First-principles data

Formula & Space group & System & Functional & Result & measured \\
\hline
CeIn$_{3}$ & Pm$\bar{3}$m & - & HSEsol & spin magnetic moment of Ce 1.00 μ_B & ordered moment = 0.65 μB (AuCu3 type, for Ce) \\
YbP (ytterbium phosphide) & Fm$\bar{3}$m & - & revPBE & spin magnetic moment of Yb 0.00 μ_B & ordered moment = 0.79 μB (for Yb) \\
Lu$_{5}$Si$_{3}$ & P6$_{3}$/mcm & - & DFT (r2SCAN) & E$_{f}$ -0.76 eV atom⁻¹ & - \\
Ca$_{2}$ZnSi$_{2}$O$_{7}$ & P$\bar{4}$2$_{1}$m & - & revPBE & E$_{f}$ -2.60 eV atom⁻¹ & - \\
KBO$_{2}$ (potassium metaborate) & R$\bar{3}$c & - & r2SCAN0 & E$_{f}$ -2.49 eV atom⁻¹ & formation enthalpy = -981.6 kJ/mol, or -2.543 eV/atom (298.15 K) \\
Fe$_{3}$Al (triiron aluminide) & Fm$\bar{3}$m & - & rev-vdW-DF2 & spin magnetic moment of Fe 2.38 μ_B & ordered moment = 1.46 μB (D03, for Fe, 298 K, A site, neutron diffraction) \\
farringtonite (trimagnesium phosphate) & - & - & MACE-MPA-0 (a learned potential that was trained on PBE), at its own relaxed structure and not DFT's & E$_{f}$ -2.59 eV atom⁻¹ & formation enthalpy = -3743.3 kJ/mol (298 K) \\
BaLa2In2Se7 & Pbam & - & r2SCAN+D3 & calculated bandgap 1.20 eV & - \\
skutterudite Ru$_{4}$CeP$_{12}$ & - & - & vdW-DF-cx & E$_{f}$ -0.74 eV atom⁻¹ & - \\
BeAl2O4 & Pnma & - & B3LYP & electronic dielectric constant 2.93 & - \\
K3Nb2AsSe11 & Cc & on the r2SCAN+rVV10 structure & r2SCAN with spin-orbit coupling & calculated bandgap 1.41 eV & - \\
Y$_{5}$Pb$_{3}$ & P6$_{3}$/mcm & - & revPBE+D3 & a 8.954 Å; c lattice constant 6.518 Å & - \\